{"compound": "Hf4Co7Ge6", "space_group": "Im-3m", "system": "substitutional zinc impurity at the cobalt site (6-fold site), 1 in 14", "method": "DFT-PBEsol", "N(E) within ~0.4 eV of EF [states/eV per atom]": 0.528}
{"compound": "WMoO6", "space_group": "Amm2", "system": "sheet, 1 layer", "method": "DFT (LDA)", "remark": "doubtful: the gap is so narrow that the bands may be crossed or inverted", "theoretical direct band gap [eV]": 0.870}